First-principles data

When Hf diffusion along the coincidence interface of Cu(111) with bcc Ta(110) (14:10 coincidence cell, rotation angle 10.2°, Ta strained by 3.1% and -2.7%) is calculated with DFT (r2SCAN) (remark: this method missed its lab check; an idealized interface), the segregation energy from its most stable site in bulk Cu (negative if bound) is -0.42 eV.

When Cl diffusion in the Σ9 symmetric tilt grain boundary of fcc Cu with (114) boundary plane and [11̄0] tilt axis is calculated with RPBE (remark: the same calculation in r2SCAN missed its lab check), the segregation energy from its most stable site in bulk Cu (negative if bound) is -0.49 eV.

When P diffusion along the coincidence interface of Cu(111) with N-terminated WC-type TaN(0001) (matched at 4:3 surface cells, rotated by 30°, TaN strained by -0.6% and -0.6%) is calculated with DFT (PBEsol) (remark: the same calculation in r2SCAN missed its lab check; an idealized interface), the segregation energy from its most stable site in bulk Cu (negative if bound) is -0.49 eV.

When Ag diffusion along the coincidence interface of Cu(111) with N-terminated wurtzite AlN(000-1) (lattices matched 13:9 by surface cells, in-plane rotation 13.9°, AlN lattice strained to fit by -2.2% and -2.2%) is calculated with RPBE (remark: the same calculation in r2SCAN missed its lab check; an idealized interface; the cell's two interfaces act on each other across the thin layer), the segregation energy from its most stable site in bulk Cu (negative if bound) is -0.28 eV.